{"formula": "gas-phase reaction TiCl3(OtBu) → TiCl3(OH) + Me2C=CH2", "xc": "transition-state theory on CCSD(T)//PBE0-D3(BJ)", "remark": "not checked against measurements", "log10 of the high-pressure rate constant in s⁻¹ (200 °C)": -5.3, "log10 of the high-pressure rate constant in s⁻¹ (300 °C)": -1.9, "log10 of the high-pressure rate constant in s⁻¹ (400 °C)": 0.4}
{"formula": "H₃O⁺-promoted hydrolysis of the Si–N bond of the Si3N4 model cluster Si(NH₂)₂F-N(SiH₃)₂ in water", "case": "3 further explicit waters, etchant at 1 mol/L, associative path", "xc": "PBE0-D3(BJ)/SMD//B3LYP-D4", "remark": "this method missed its lab check", "Gibbs energy of the reactant complex relative to the separated reactants (25 °C) [kJ/mol]": 2.3, "Gibbs energy of the first transition state relative to the separated reactants (Si-O forms, 25 °C) [kJ/mol]": 21.0, "Gibbs energy of the first intermediate relative to the separated reactants (adduct, 25 °C) [kJ/mol]": -5.9, "Gibbs energy of the second transition state relative to the separated reactants (H transfer, 25 °C) [kJ/mol]": 0.7, "Gibbs energy of the second intermediate relative to the separated reactants (adduct, 25 °C) [kJ/mol]": -4.7, "Gibbs energy of the third intermediate relative to the separated reactants (adduct, 25 °C) [kJ/mol]": -59.5}
{"formula": "Ta-site Ir in amorphous Ta₄₀W₃₅Si₂₅", "case": "mean over sites", "xc": "RPBE on r2SCAN geometries", "remark": "not checked against measurements; a learned potential made the glass; only 2 sites gave a value", "substitution energy (against bulk Ir and bulk Ta) [eV]": -0.22}
{"formula": "gaseous SiMeF3⁺", "case": "doublet, cation of: trifluoro(methyl)silane", "xc": "ωB97X-D3(BJ)", "zero-point energy [eV]": 1.174, "lowest harmonic wavenumber [cm-1]": 110, "highest harmonic wavenumber [cm-1]": 3207}
{"formula": "N on O's site in a stack of monoclinic HfO₂(010) between TiN(001) electrodes with 7.5 more O per nm²", "case": "10.0 Å from the electrode's outer plane at interface 1, in the monoclinic HfO2, at a site bonded to 3 Hf, 9.4×10¹³ per cm²", "xc": "DFT-HSE06", "remark": "one site in one model; far spins add noise; not checked against measurements", "formation energy at the electrode's Fermi level (against N2 molecules and O2 molecules) [eV]": 4.22}
{"formula": "rutile TiO₂ codoped with 2 Al_Ti and 2 F_O per 8 f.u.", "case": "lowest arrangement found, stress-free, space group Cm", "xc": "DFT-PBEsol", "remark": "not checked against measurements", "calculated band gap [eV]": 2.2}
{"formula": "GaN:Dy (33.3 cat%), layered hexagonal structure with the layers fixed flat", "case": "stress-free, one quasi-random Ga32Dy16N48 cell", "xc": "r2SCAN+rVV10", "effective coordination number of Ga": 3.6, "mean bond length of Ga [Å]": 1.983, "effective coordination number of Dy": 4.6, "mean bond length of Dy [Å]": 2.265, "effective coordination number of N": 3.5, "mean bond length of N [Å]": 2.042}
{"formula": "amorphous multicomponent oxide with In, Ga and Zn cations in a mole ratio of 1:3:2", "case": "O atom (of those within 4 Å) whose 1s level changes most at an O vacancy (charge 0)", "xc": "LAK with a full core hole on r2SCAN geometries", "remark": "such values missed their lab check; a learned potential made the glass", "centroid of the O K-edge absorption (over 528 to 548 eV, with 1 eV broadening, calibrated to ZnO's measured peak, mean over the 4 sites where it's bonded to 2 Ga and 1 Zn) [eV]": 538.75, "centroid of the O K-edge absorption (over 528 to 548 eV, with 1 eV broadening, calibrated to ZnO's measured peak, mean over the 3 sites where it's bonded to 1 Ga and 3 Zn) [eV]": 538.72, "centroid of the O K-edge absorption (over 528 to 548 eV, with 1 eV broadening, calibrated to ZnO's measured peak, mean over the 3 sites where it's bonded to 1 In and 2 Ga) [eV]": 538.51, "centroid of the O K-edge absorption (over 528 to 548 eV, with 1 eV broadening, calibrated to ZnO's measured peak, mean over the 3 sites where it's bonded to 1 In, 2 Ga and 1 Zn) [eV]": 538.62, "shift of the onset of the O K-edge absorption (relative to the same atom without the defect, mean over 16 sites) [eV]": -0.18, "shift of the onset of the O K-edge absorption (relative to the same atom without the defect, lowest of 16 sites) [eV]": -0.74}
{"formula": "rutile TiO₂ codoped with 2 Ga_Ti and 2 Sb_Ti per 8 f.u.", "case": "lowest arrangement found, stress-free, space group Cmmm, the ideal rutile cell's axes a ≤ b, single domain at 0 K and fixed strain", "xc": "DFT (LDA)", "remark": "the same calculation in r2SCAN+rVV10 missed its lab check; undoped rutile TiO2 comes out much too soft", "mean static permittivity": 42.9, "static permittivity along a": 25.0, "static permittivity along b": 25.0, "static permittivity along c": 78.8}
{"formula": "bare amorphous InGaZnO4", "case": "C atom (in C4H10In; bonded to 2 H, C and In; one of 2 alike) of reacted InEt3 (split into C4H10In (on O) and C2H5 (on In)), coverage 0.86 per nm²", "xc": "PBEsol ΔSCF on r2SCAN+rVV10 geometries", "remark": "its lab check passed, but had no case like this; one small patch, and a learned potential made the glass; other products may be lower", "core-level C 1s binding energy (from the vacuum level of the adsorbate-free surface, calibrated to one measured line) [eV]": 289.71}
{"formula": "free pair of neutral beryllium and germanium atoms", "case": "lowest electronic state found, spin-unrestricted", "xc": "scalar-relativistic r2SCAN", "expectation value of S² (0.1 Å apart)": 0.00, "expectation value of S² (0.125 Å apart)": 0.00, "expectation value of S² (0.15 Å apart)": 0.00, "expectation value of S² (0.2 Å apart)": 0.00, "expectation value of S² (0.25 Å apart)": 0.00, "expectation value of S² (0.3 Å apart)": 0.00}
{"formula": "amorphous Si3N4 with 4.3 NH2 and 4.3 NH per nm²", "case": "C atom (bonded to 3 H and Al; one of 2 alike) of intact adsorbed AlMe2(OiPr), coverage 0.86 per nm²", "xc": "r2SCAN on r2SCAN+rVV10 geometries", "remark": "one small patch, and a learned potential made the glass; the surface is metastable, as it has a lower form", "Bader charge of C (ground state) [e]": -0.66, "Bader charge of C (with the core hole, counting its charge) [e]": -1.33, "adsorbate's gain of Bader electrons with the core hole (which overstates the charge transfer)": 0.08, "range of the initial-state C 1s shifts over the like atoms (highest less lowest) [eV]": 0.16}